DFT results

Q: What does optB88-vdW//rev-vdW-DF2 give for CH2CHCH2* → CH2CHCH* + H* on Al/Rh-terminated RhAl(110) with 4.0 preadsorbed Al(CH3) per nm² (1.01 nm² of surface per periodic cell) (remark: the same calculation in rev-vdW-DF2 missed its lab check on clean surfaces' barriers)?
A: The activation energy (Ea) relative to the adsorbed reactant state is 1.19 eV, the reverse Ea relative to isolated adsorbed products is 0.60 eV and the ETS(covered) − ETS(clean), both relative to the gas phase is 0.25 eV.

Task: estimate the r2SCAN+rVV10 result for an O atom (in C4H12NO3Si; bonded to O and C) of the adsorbed product of the step O-SiMe2(NMe2)* + O3 → O-SiMe(NMe2)(OOOMe)* (earlier: SiMe2(NMe2)2 binds at O-H and loses NMe2 as HNMe2) on SiO2(101) (α-cristobalite, single SiOH: 4.9 nm⁻²) (coverage = 0.61/nm2) (remark: the product may have lower forms).
Answer: length of the O–O bond 1.39 Å, bonded O–C distance 1.43 Å and Δz above the uppermost heavy atom of the adsorbate-free surface 2.7 Å

Task: estimate the r2SCAN-D4//ωB97X-D3(BJ) result for the gas-phase ion-pair formation e⁻ + Sc(NHMe)3 → Sc(NHMe)2⁺ + NHMe⁻ + e⁻ (remark: not checked against measurements).
Answer: thermochemical reaction threshold ΔE(0 K) 8.92 eV

Q: What does harmonic transition-state theory on optB88-vdW//rev-vdW-DF2 give for the surface reaction CH3OH_ads → CH3_ads + OH_ads on Mo(321) with a Cl precoverage of 7.2 × 10¹⁴ atoms/cm² (1.11 nm² of surface per periodic cell) (remark: the same calculation in rev-vdW-DF2 missed its lab check on clean surfaces' barriers; any barrier to entering the layer is left out)?
A: The log10 of the probability of reaction per impinging gas molecule at 300 °C, provided the layer does not block it is -2.0.

Q: What does HSE06 give for C on Si's site next to Hf on Si's site in β-Si3N4 (P63/m) (charge +1, spin 1/2, about C1 symmetry)?
A: The integrated spin density summed over all C sites is 0.00 electrons, the integrated spin density summed over all Hf sites is -0.01 electrons, the integrated spin density summed over all N sites is 0.98 electrons and the integrated spin density summed over all Si sites is 0.02 electrons.

Task: estimate the PBE0-D3(BJ)//ωB97X-D3(BJ) result for the addition reaction RuOF4 + NH3 → Ru(NH2)(OH)F4 in the gas phase (remark: not checked against measurements; spin-contaminated).
Answer: 298 K reaction enthalpy -39.8 kJ mol⁻¹

Q: What does r2SCAN ΔSCF on HSE06 geometries give for a Si atom (bonded to 3 O at 1.61 to 1.63 Å and 1 Si at 2.32 Å; bonded to the added O; 1.3 Å into the amorphous SiO2 from the interface) at a Si dangling bond (backed by two O and one Si) with added OH (charge 0; 1.6 Å into the amorphous SiO2 from the interface) in a stack of SiO2/Si(110) (remark: atoms' shifts narrowly missed their lab check; one small model of the interface; the frozen core made Si's shifts 12% too large in test molecules)?
A: The Si 2p core-level shift relative to the same atom in the defect-free structure is 0.40 eV.

Task: estimate the HSE06 on r2SCAN+rVV10 geometries result for ZB Al0.75Sc0.25N containing 4.17% calcium and 4.17% silicon (cation basis) (zero pressure, one Al32Sc12Si2Ca2N48 SQS) (remark: not checked against measurements).
Answer: valence band edge relative to the wurtzite VBM, with levels aligned at the anions 0.10 eV and conduction band minimum relative to that of the wurtzite phase, anion-aligned -0.53 eV

Q: What does r2SCAN give for Cl migration by the interstitial mechanism in Nb4N3 (I4/mmm) (on the way Cl takes a site of N and pushes that atom out, at the highest saddle for diffusion in three dimensions, Cl next to 4 Nb and 2 N, host Nb/N displaced off the lattice sites)?
A: The lower local-mode energy ħω_⊥ of chlorine transverse to the path (frozen host) is 44 meV and the energy ħω of the higher of the two Cl modes transverse to the diffusion path (frozen lattice) is 72 meV.

Q: What does HSE06-D3(BJ) on r2SCAN+rVV10 geometries give for one H atom + pristine 1L-WS2 (1H phase, no substrate) (remark: r2SCAN+rVV10 missed the one such barrier measured; bonds of the sheet break open; the atom probably desorbs more easily than it passes; partly strain, at r2SCAN+rVV10's lattice constant)?
A: The penetration barrier through the sheet from the landing site is 1.04 eV.

Task: estimate the HSE06 result for interstitial H near the interface of SiO2 on relaxed Si0.25Ge0.75(001) (1.8 Å into the Si0.25Ge0.75 from interface 2, bonded to 1 Ge + 1 Si at charge +1, bonded to 1 Si at charge -1) (remark: one site in one model; a metastable level; this method missed its lab check).
Answer: ε(0/-1) − E_VBM, a-SiO2 4.47 eV and thermodynamic transition level (0/-1), energy below the conduction band minimum of amorphous SiO2 3.00 eV

Q: What does HSE06 give for a defect pair of a Li interstitial and a Cd-on-Ga substitution in wurtzite GaN (P6_3mc) (charge +1, spin 1/2, about Cs symmetry, nucleus: N with 3 Ga at 1.94 to 1.95 Å and 1 Cd at 2.19 Å, with the most spin)?
A: The isotropic part of the nitrogen-14 hyperfine tensor is 18.0 MHz, the dipolar hyperfine coupling T of ¹⁴N (A∥ = A_iso + 2T) is 23.5 MHz, the e²Qq/h (¹⁴N) is 3.32 MHz, the asymmetry parameter η is 0.04, the Voronoi spin population of the atom is 0.483 electrons and the PAW-sphere s spin population of the atom is 0.013 electrons.